DFT results

HLE17 gives the (010) surface plane of RbHS [P2₁/m] (20.2 Å thick layer) an E_vac − E_VBM of 5.7 eV. DFT-PBEsol gives the (112̄0) surface plane of Cu₂CaSrAs₂ [P3̄m1] (8.3 Å thick layer) an E_vac − E_VBM of 3.6 eV. hybrid DFT (HSE06) gives the (110) surface plane of Bi₂SeO₆ [Ccce] (8.0 Å thick layer) an E_vac − E_VBM of 7.5 eV. hybrid DFT (HSE06) gives the (010) surface plane of HgTlCl₃ [Pnma] (6.4 Å thick layer) an E_vac − E_VBM of 7.4 eV.